First-principles data

Crystal, Symmetry, Case, Theory, Remark, Result
W2SeS3, P-6m2, -, r²SCAN+rVV10 and r²SCAN, -, frequency of the most intense IR-active phonon 253 cm^-1; integrated IR intensity (strongest peak) 15.9 km/mol; total IR intensity 30.5 km/mol; highest polar LO phonon frequency 437 cm^-1
KZn₂(BO₃)Cl₂, R32, -, r²SCAN, signs depend on the cell's orientation, piezoelectric coefficient d11 2.5 pC/N; piezoelectric coefficient d14 -5.6 pC/N
HgCdSe₂, Cm, -, HSE06 + spin-orbit coupling, -, intrinsic S at T = 300 K along the principal axis with the smallest σ -759 μV/K; intrinsic S at T = 600 K along the principal axis with the smallest σ -366 μV/K; intrinsic S at T = 900 K along the principal axis with the smallest σ -238 μV/K
LiCaPO₄, P31c, -, HSE, -, high-frequency relative permittivity 2.59; real part of the refractive index 1.61; Δn 0.007; normal-incidence reflectance below the band gap 0.055; electronic polarizability 6.69 Å³ per formula unit
Cs4Bi2MnCl12, R-3m, -, r²SCAN+U+rVV10, -, maximum phonon frequency 297 cm^-1; average phonon wavenumber 113 cm^-1; Debye temperature θ_D from the average phonon frequency 217 K; max. phononic bandgap width 19 cm^-1; E_ZPE 21.0 meV per atom; specific heat c_v at 298 K 0.320 kJ/(kg K)
MgAl₂Te₄, I4̄, -, r²SCAN and r²SCAN+rVV10, signs depend on the cell's orientation, r41 -2.96 pm/V; r63 -2.68 pm/V; r13 0.73 pm/V; r51 0.62 pm/V
Bi₂CuScS₅, Cmc2₁, -, r²SCAN + spin-orbit coupling, "The undoped crystal's own electrons and holes change the coefficient by 10 μV/K or more up to 10¹⁸ per cm³ at 600 K and up to 10¹⁹ at 900 K, and the second set's often at heavier doping and lower temperature too. Those values, of which some even have their sign reversed, hang on the gap, and on giving electrons and holes the same relaxation time. r2SCAN usually makes a gap too narrow. HSE06 gives these bands a gap of 1.32 eV", undoped electrical conductivity over relaxation time at 600 K 0.0045 ×10¹⁸ per Ω m s; undoped electrical conductivity over relaxation time at 900 K 0.089 ×10¹⁸ per Ω m s
Ag₄Bi₂O₅, Pnna, n-type carriers, HSE, -, 600 K Seebeck coefficient when doped to 1e+18 carriers per cubic centimeter -664 μV/K; 600 K Seebeck coefficient when doped to 1e+19 carriers per cubic centimeter -466 μV/K; 600 K Seebeck coefficient when doped to 1e+20 carriers per cubic centimeter -268 μV/K; 600 K Seebeck coefficient when doped to 1e+21 carriers per cubic centimeter -83 μV/K
Sr₂Al₆O₁₁, Pnnm, -, r²SCAN, -, linear strain along a (%) per 1% increase in volume 0.26; percent change in lattice parameter b per 1% change in volume 0.48; linear strain along c (%) per 1% increase in volume 0.26
Ag₅In₂Cl₁₂, C2/m, -, r²SCAN+rVV10, -, avg. on-site spring constant k of Ag 58 N/m; avg. on-site spring constant k of In 156 N/m; avg. on-site spring constant k of Cl 67 N/m
BaB₂S₄, P2₁/c, for T = 300 K, r²SCAN, -, wavenumber below which modes carry 50% of the heat in a polycrystal with 100 nm grains 56 cm^-1; wavenumber below which modes carry 90% of the heat in a polycrystal with 100 nm grains 307 cm^-1
Na2ZnSiO4, Pc, at 600 K, r²SCAN, -, median heat-carrier MFP 24 nm; median v_g of heat-carrying phonons 3.4 km s⁻¹; median lifetime of the phonons responsible for heat conduction 5.8 ps
Hg2GeO4, Fddd, holes, r²SCAN + spin-orbit coupling, "The undoped crystal's own electrons and holes change the coefficient by 10 μV/K or more up to 10¹⁸ per cm³ at 900 K, and the second set's often at heavier doping and lower temperature too. Those values hang on the gap, and on giving electrons and holes the same relaxation time. r2SCAN usually makes a gap too narrow. HSE06 gives these bands a gap of 2.47 eV", 900 K Seebeck coefficient when doped to 1e+18 carriers per cubic centimeter 856 μV/K; 900 K Seebeck coefficient when doped to 1e+19 carriers per cubic centimeter 668 μV/K; 900 K Seebeck coefficient when doped to 1e+20 carriers per cubic centimeter 469 μV/K; 900 K Seebeck coefficient when doped to 1e+21 carriers per cubic centimeter 270 μV/K
GaNbO₄, Pnc2, -, r²SCAN, signs depend on the cell's orientation, piezoelectric coefficient e15 -1.48 C/m²; piezoelectric coefficient e24 1.59 C/m²; piezoelectric coefficient e31 0.21 C/m²; piezoelectric coefficient e32 0.37 C/m²; piezoelectric coefficient e33 -0.21 C/m²
Ca₂ScGaS₅, Cmc2₁, -, r²SCAN, -, single-crystal elastic constant C44 30.1 GPa; single-crystal elastic constant C55 36.9 GPa; single-crystal elastic constant C66 34.3 GPa
InAlS2, C2/m, -, r²SCAN+rVV10, without LO-TO splitting, highest Γ-point phonon frequency 510 cm^-1